DFT results

## Ta5Mo4B2 (Cmmm, No. 65)
r2SCAN results
heat of formation: -0.44 eV/atom

## YInO3 (P63cm, No. 185)
an optimally tuned hybrid (PBE-based, with a spin-orbit correction) results
calculated band gap indirectness (E_dir − Eg) from the optimally tuned hybrid: 0.28 eV

## LiPt2In2Sn (P63/mmc)
r2SCAN results
heat of formation: -0.55 eV/atom

## KSc(CN2)2 (Pbcn), temperature: 300
HSE06 results
lattice thermal conductivity along the most conductive direction at 300 K from the Boltzmann transport equation with HSE06: 2.85 W/(m·K)
Tr(κL)/3 of the isotope-pure crystal at 300 K from the phonon Boltzmann equation with HSE06: 2.52 W/(m·K)
four-phonon scattering fraction for heat-carrying phonons at 300 K (BTE, HSE06): 26.6 %
MFP below which phonons contribute 50% of κ_lat at 300 K (HSE06, BTE): 12.8 nm
κL along a at 300 K (HSE06, BTE): 2.77 W/(m·K)
lattice contribution to the thermal conductivity along b at 300 K (Boltzmann transport, HSE06 hybrid functional): 1.89 W/(m·K)

## In2GeS (I-42d), temperature: 900, bands: hse06, carriers: holes, doping: 19
strained cells' stresses (r2SCAN) results
longitudinal elastic constant supplied to AMSET: 82 GPa

## InGa2AlSb4 (P-42m, No. 111)
r2SCAN results
optical dielectric constant calculated with r2SCAN: 13.83

## HfTe (11-20) surface (P-6m2, No. 187)
PBEsol results
specific surface energy: 1.28 J/m²

## Mo2Pt (Cmcm, No. 63)
r2SCAN results
spin polarization of the current (negative for minority spin): 0.00 %
lowest Drude plasma frequency in any crystal direction: 4.19 eV
maximum plasma frequency over all directions: 4.90 eV
ρλ product: 10.4 10⁻¹⁶ Ω m²
resistivity–mean free path product along the most favorable axis: 9.0 10⁻¹⁶ Ω m²
highest ρλ among the transport axes: 11.6 10⁻¹⁶ Ω m²